Computed values

HfTaSe in P4/nmm, sheet, 2 layers; vdW-DF3-opt2; near-Fermi-level density of states (DOS, window half-width ≈ 0.2 eV): 0.618 states/eV per atom
ScPtPdIn in F4̄3m, (1 1 0) surface plane, 6.9 Å thin film; DFT-PBEsol; near-Fermi-level density of states (DOS, window half-width ≈ 0.2 eV): 0.551 states/eV per atom
Ti3VC2N2 in Cm, (010) surface, 5.9 Å film; r2SCAN+D3(BJ)-ATM; near-Fermi-level density of states (DOS, window half-width ≈ 0.2 eV): 0.515 states/eV per atom
La₃Pd₂CuAl₃ in P6̄2m; OFR2; near-Fermi-level density of states (DOS, window half-width ≈ 0.2 eV): 0.574 states/eV per atom